Simulation summary

1. bromellite (beryllium oxide), pair made of a substitutional B impurity at the Be site and a substitutional B impurity at the Be site, defect charge -2, C1 point symmetry: PBEsol at r²SCAN's lattice bond length B-O (the shortest at the defect) 1.401 Å, bond length B-O (the 2nd shortest at the defect) 1.448 Å
2. A-type lanthana, pair made of a substitutional Si impurity at the La site and a substitutional Zr impurity at the La site, charge +1, spin 1/2, about Cs symmetry, nucleus: Si with 4 O at 1.64 to 1.70 Å, 1 Zr at 3.09 Å and 2 La at 3.23 Å, part of the defect, 3.09 Å from the atom with the most spin: DD-PBE0 on HSE06 geometries (remark: this charge is never the stable one) net spin on the atom (in its Voronoi cell) 0.008 electrons